DFT results

Crystal & Theory & Remark & Result \\
\hline
trigonal GeO2 (10-11) covered by Al (111) & r2SCAN+rVV10 & this method failed a lab check: work of separation & interfacial work of separation 1.51 J/m^2 \\
AuI (001) covered by LaPd3 (100) & r2SCAN+rVV10 & this method failed a lab check: work of separation & interfacial work of separation 1.02 J/m^2 \\
BeSiN2 (010) covered by BAs (110) & r2SCAN+rVV10 & - & interfacial work of separation 1.59 J/m^2; shortest film–substrate distance 1.56 angstrom; interface dipole potential 0.580 eV \\
ZnCl2 (010) covered by VTc (110) & r2SCAN+rVV10 & this method failed a lab check: work of separation & interfacial work of separation 1.51 J/m^2 \\
Rb2PtC2 (11-20) covered by Cu3Ge (100) & r2SCAN+rVV10 & this method failed a lab check: work of separation & interfacial work of separation 0.869 J/m^2 \\
Nb21S8 (100) covered by As (0001) & r2SCAN+rVV10 & - & interfacial work of separation 1.94 J/m^2; shortest film–substrate distance 2.54 angstrom; contact potential Vc 0.681 eV \\
BaNiO3 (10-10) covered by Ba2PCl (0001) & r2SCAN+rVV10 & - & interfacial work of separation 0.288 J/m^2; shortest film–substrate distance 2.60 angstrom; interface dipole potential 1.32 eV \\
rhombohedral Al2O3 (0001) covered by NaHoS2 (0001) & r2SCAN+rVV10 & - & interfacial work of separation 1.14 J/m^2; shortest film–substrate distance 2.19 angstrom; interface dipole potential -2.23 eV \\
PtCoO2 (01-12) covered by Pt6Si5 (001) & r2SCAN+rVV10 & - & interfacial work of separation 2.75 J/m^2; shortest film–substrate distance 1.74 angstrom; contact potential Vc 0.204 eV \\
AgCuS (010) covered by Ca (100), fit 3 & r2SCAN+rVV10 & this method failed a lab check: work of separation & interfacial work of separation 3.07 J/m^2 \\
4H SiC (10-10) covered by VH2 (111) & r2SCAN+rVV10 & this method failed a lab check: work of separation & interfacial work of separation 2.65 J/m^2 \\
CuBSe2 (101) covered by SrTiO3 (100) & r2SCAN+rVV10 & - & interfacial work of separation 0.715 J/m^2; shortest film–substrate distance 1.95 angstrom; interface dipole potential -0.552 eV \\